{"compound": "short-circuited Ru(0001)/Hf0.5Zr0.5O2(111)/Ru(0001) capacitor with a polar Pca2_1 film", "system": "6 cation planes thick, ordered alloy, hcp Ru strained to fit the film, abrupt single-domain model, polarization counted from cubic fluorite, with 1/2 F added for each outermost cation at its top interface, polarized toward the top interface", "method": "PBEsol with a finer k-mesh on r2SCAN+rVV10 geometries", "remark": "not checked against measurements; includes any change in the interface's reconstruction", "energy change from the stoichiometric interface (relative to F2 at 0 K, uncorrected) [eV per F added]": -3.50}
{"compound": "a shorted capacitor of polar (Pca21) Hf0.5Zr0.5O2 (001) between Ti-ended TiN(111) electrodes", "system": "8 cation planes thick, ordered alloy, rock-salt TiN strained to fit the film, abrupt single-domain model, polarization counted from cubic fluorite, with 1/2 F added for each outermost cation at its top interface, polarized toward the top interface", "method": "r2SCAN+rVV10", "remark": "not checked against measurements; the reference film became distorted at an interface; includes any change in the interface's reconstruction", "energy change from the stoichiometric interface (relative to F2 at 0 K, uncorrected) [eV per F added]": -5.07}